At the hybrid DFT (HSE06) level, Zn4S2SeTe in No. 99 shows a computed band gap of 0.0 eV.
At the hybrid DFT (HSE06) level, Ga5N3As2 in No. 160 (+2% biaxial strain parallel to (10-10)) shows a computed band gap of 0.0 eV.
At the DFT (PBEsol) level, InNi2Au3 in No. 187 shows a density of 14.70 g/cm³, a mean distance to the nearest neighbour of 2.670 Å, a lattice constant a of 2.881 Å, a lattice constant c of 12.94 Å and a mean distance from the Ni site to its 12 nearest neighbours of 2.756 Å.
According to DFT (r2SCAN), Cu2Zn3Y in No. 65 has a density of states within about 0.2 eV of the Fermi level of 0.459 states/eV per atom.
At the DFT (PBEsol) level, HfSn2O4 in No. 135 shows a lowest optical phonon at the zone centre (negative if imaginary) of 42.70 cm⁻¹.
According to PET-OMat-S (machine-learned potential), Ru2Sc3Al in No. 123 has an elastic constant C44 of 49.27 GPa, a Poisson's ratio (Hill average) of 0.301, a longitudinal speed of sound in a polycrystal of 5.523 km/s, a transverse speed of sound in a polycrystal of 2.944 km/s and an elastic Debye temperature of 376.4 K.
According to DFT (PBEsol), RbHS in No. 63 (under an applied pressure of 1.5 GPa) has a lowest optical phonon at the zone centre (negative if imaginary) of 54.29 cm⁻¹, a mean electronic relative permittivity of 3.197 and a long-wavelength refractive index (mean over directions) of 1.788.
At the DFT (r2SCAN) level, CoIrNb in No. 194 (+2.4% uniaxial strain parallel to [11-20]) shows a lowest optical phonon at the zone centre (negative if imaginary) of 92.78 cm⁻¹.
At the MS-B86bl level, Mo4CaBaO8 in No. 38 shows a density of states within about 0.4 eV of the Fermi level of 0.305 states/eV per atom.
According to MACE-MPA-0 (machine-learned potential), CoAuIn3 in P3m1 has a bulk modulus of 86 GPa.
Measurements on unstrained CaV2O6 (monoclinic, C2/m) find a static permittivity of 10.2 (ceramic, microwave frequency, 95.5% dense). At the DFT (PBEsol) level, CaV2O6 in C2/m (-4.5% biaxial strain in the (001) plane, other dimensions held) shows a static dielectric constant of 10.
According to hybrid DFT (HSE06), K3Rb3TeS2Se3 in No. 146 has a highest zone-centre vibration of the computed cell of 373.1 cm⁻¹ and an energy of mixing from RbKTeSe and RbKSSe in the P3m1 structure of 5.439 meV/atom.
According to DFT (r2SCAN), Ti3W6Al2Ta in No. 44 has a formation energy of -0.1 eV per atom.
At the DFT (r2SCAN) level, B2AsSb in No. 160 (+3% uniaxial strain parallel to [1-100]) shows a volume of 16 Å³ per atom.
At the DFT (r2SCAN) level, AlIn3P2As2 in No. 156 (-3% uniaxial strain parallel to [1-100]) shows a computed smallest direct gap of 0.711 eV.
At the optB86b-vdW level, SnRe3Ge2 in No. 191 (using the Mn3SnGe2 cell parameters) shows a computed band gap of 0.0 eV.